r2SCAN with a full core hole run on amorphous InGaZnO₄ (a-InGaZnO₄), O atom (neighbours Ga at 1.85 Å (which has 4 O), In at 2.13 Å (5 O), In at 2.22 Å (6 O)), defect-free, quenched sample 1, rearranged to a lower-energy structure, broadened by 1 eV, energy axis aligned to the experimental ZnO peak (remark: such values missed their lab check; a learned potential made the glass) finished: O K-edge absorption onset at a cross section of 0.25 Mb = 531.49 eV, normalized first moment of the O K-edge XAS spectrum over 528–548 eV = 538.37 eV, energy of the 1st of 3 peaks in the oxygen K-edge X-ray absorption spectrum = 533.1 eV, E_peak (O K-edge XAS, 2nd of 3 peaks) = 535.8 eV, energy of the 3rd of 3 peaks in the O K-edge XAS spectrum = 539.5 eV